Calculated properties

DFT-LDA gives Al replacing Si (site 4 of 5) in GeSi₅C₆ (No. 8) (6.67% Al doping) a density of states within about 0.4 eV of the Fermi level of 0.065 states/eV per atom. HSE06 hybrid DFT gives Cu replacing Rh in Mg₃Rh₃In (No. 166) (1 in every 12 substituted) a substitution energy of 1.08 eV. rev-vdW-DF2 gives a (11-20) slab of LaRu (No. 194) (4.9 Å thick film) a work function of 2.31 eV. r²SCAN+rVV10 predicts that a (11-20) slab of PbMn₂Cl₆ (No. 162) (6.4 Å thick film) has an electron affinity of 3.51 eV. r2SCAN meta-GGA gives BaAgO₂ (No. 123) (remark: doubtful) a lattice constant c of 3.662 Å. AM05 gives a (11-20) slab of LaRuCo₂ (No. 160) (6.2 Å thick film) a work function of 3.01 eV. r2SCAN meta-GGA gives Ga replacing Si (next to 5 Si, 1 V and 4 W) in VWSi₄ (No. 123) (1 in every 16 substituted) a substitution energy of 0.86 eV. r²SCAN+rVV10 gives Co3Si (Pmmn) a density of states within about 0.2 eV of the Fermi level of 0.984 states/eV per atom, a spin polarisation near the Fermi level of -62.88 % and a largest spin moment on one atom of 1.484 μB.